At the DD-r2SCAN level, a Tc substitutional on Ti (TcTi) in tetragonal strontium titanium oxide [I4/mcm, #140] (net spin 0 μB at charge +3 and 1 μB at charge +2) (remark: depends on the cell's size; may include a distortion of the host itself) shows a mass-weighted atomic displacement between the relaxed +3 and +2 charge states of 1.80 amu^½ Å and a largest atom displacement on changing charge state, +3/+2 of 0.10 Å.